Computed values

Ruddlesden-Popper barium orthoplumbate in No. 139 | PBEsol | static relative permittivity 35.7
Sr2Lu2Cu2Se3S3 in No. 8, [010] axis strained by +3%, remaining dimensions unchanged | r2SCAN | static relative permittivity 15.9